First-principles data

Formula, System, Method, Remark, Result
wurtzite Al0.67Sc0.33N containing 12.5 at.% gadolinium relative to total cations, "zero stress, one Al26Sc16Gd6N48 special quasirandom structure (SQS), single-domain", r2SCAN+rVV10, this method missed its lab check, "d33 28.0 pm/V; d31 -10.8 pm/V; d15 -2.9 pm/V; thin-film piezoelectric coefficient d33,f along c, substrate-clamped 13.64 pm/V"
"Ca/Nb co-substituted Pca2₁ Hf0.5Zr0.5O2 (Ca on 6.25% of cation sites, Nb on 12.5% of cation sites)", "no applied stress, random alloy modelled by one Hf13Zr13Nb4Ca2O64 SQS, single-domain, axis convention: 1 the longest axis, 3 parallel to P on the fluorite-referenced branch", HSE06, not checked against measurements, "d33 -2.4 pm/V; d31 -7.0 pm/V; d32 -2.0 pm/V; d15 -4.0 pm/V; d24 10.8 pm/V; thin-film piezoelectric coefficient d33,f along c, substrate-clamped -4.69 pm/V"
wurtzite AlN with Ca on 8.33% of the cation sites and Hf on 8.33% of the cation sites, "stress-free, one quasi-random Al40Ca4Hf4N48 cell, single domain", r²SCAN, the same calculation in r2SCAN+rVV10 missed its lab check, "d33 8.5 pm/V; d31 -3.4 pm/V; d15 -3.2 pm/V; thin-film piezoelectric coefficient d33,f along c, substrate-clamped 5.76 pm/V"
"Pca21-phase HfO2 in which Zr fills adjacent cation planes normal to b in turn, on 25% of the cation sites", "at zero stress, Hf24Zr8O64 supercell without domain walls, tensor axes: 1 long axis, 3 along P (P = 0 in fluorite)", LDA, not checked against measurements, "d33 -2.8 pm/V; d31 -1.2 pm/V; d32 -2.0 pm/V; d15 -1.7 pm/V; d24 7.7 pm/V; thin-film piezoelectric coefficient d33,f along c, substrate-clamped -3.93 pm/V"
wurtzite Al0.67Sc0.33N in which Zn replaces 4.17% of the cations and O replaces 4.17% of the anions, "zero stress, one Al30Sc16Zn2N46O2 special quasirandom structure (SQS), single-domain", LDA, the same calculation in r2SCAN+rVV10 missed its lab check, "d33 41.8 pm/V; d31 -14.2 pm/V; d15 -2.5 pm/V; thin-film piezoelectric coefficient d33,f along c, substrate-clamped 18.93 pm/V"
"Mg and Ta co-doped wurtzite GaN (33.3% and 16.7% of cation sites, respectively)", "zero stress, one Ga24Mg16Ta8N48 special quasirandom structure (SQS), single-domain", r²SCAN, the same calculation in r2SCAN+rVV10 missed its lab check, "d33 11.9 pm/V; d31 -4.1 pm/V; d15 -2.4 pm/V; thin-film piezoelectric coefficient d33,f along c, substrate-clamped 8.01 pm/V"
wurtzite AlN with Zn on 4.17% of the cation sites and Sn on 4.17% of the cation sites, "stress-free, one quasi-random Al44Zn2Sn2N48 cell, single domain", LDA, the same calculation in r2SCAN+rVV10 missed its lab check, "d33 6.0 pm/V; d31 -2.6 pm/V; d15 -3.5 pm/V; thin-film piezoelectric coefficient d33,f along c, substrate-clamped 4.45 pm/V"
wurtzite ZnO with Li on 4.17% of the cation sites and Sc on 4.17% of the cation sites, "stress-free, one quasi-random Zn44Li2Sc2O48 cell, single domain", r2SCAN+rVV10, this method missed its lab check, "d33 15.2 pm/V; d31 -7.3 pm/V; d15 -14.0 pm/V; thin-film piezoelectric coefficient d33,f along c, substrate-clamped 7.08 pm/V"
polar orthorhombic (Pca21) ZrO2 with Tm on 12.5% of the cation sites and compensating vacancies on 3.12% of the O sites, "stress-free, one quasi-random Zr28Tm4O62 cell, single domain, axis 1 the long one and 3 along the polarization as counted from fluorite", PBEsol, not checked against measurements; functionals disagree widely, "d33 -0.9 pm/V; thin-film piezoelectric coefficient d33,f along c, substrate-clamped -1.55 pm/V"
"Pca2_1 ZrO2:(Gd,Si) with 12.5% Gd and 6.25% Si on the cation sublattice and 3.12% charge-compensating V_O on the O sublattice", "no applied stress, random alloy modelled by one Zr26Gd4Si2O62 SQS, single-domain, axis convention: 1 the longest axis, 3 parallel to P on the fluorite-referenced branch", r2SCAN+rVV10, not checked against measurements; the polar phase is strongly distorted; functionals disagree widely, "d33 -3.0 pm/V; thin-film piezoelectric coefficient d33,f along c, substrate-clamped -1.59 pm/V"
"In/Ta co-substituted Pca2₁ Hf0.5Zr0.5O2 (In on 6.25% of cation sites, Ta on 6.25% of cation sites)", "no applied stress, random alloy modelled by one Hf14Zr14In2Ta2O64 SQS, single-domain, axis convention: 1 the longest axis, 3 parallel to P on the fluorite-referenced branch", r²SCAN, not checked against measurements, "d33 -1.8 pm/V; d31 -5.4 pm/V; d32 -1.8 pm/V; d15 -4.1 pm/V; d24 7.4 pm/V; thin-film piezoelectric coefficient d33,f along c, substrate-clamped -3.76 pm/V"
"Li and P co-doped wurtzite GaN (8.33% and 8.33% of cation sites, respectively)", "zero stress, one Ga40Li4P4N48 special quasirandom structure (SQS), single-domain", HSE06, the same calculation in r2SCAN+rVV10 missed its lab check; functionals disagree widely, "d33 1.7 pm/V; thin-film piezoelectric coefficient d33,f along c, substrate-clamped 0.99 pm/V"